At the SevenNet-l3i5 (machine-learned potential) level, Cu2ZnSnSe3Te [Cm] (remark: without LO-TO splitting) shows a highest Γ-point phonon frequency of 206 1/cm.

At the r2SCAN meta-GGA level, Ru2Co2GeSi [P4mm, No. 99] (remark: doubtful; without LO-TO splitting) shows a highest Γ-point phonon frequency of 383 1/cm.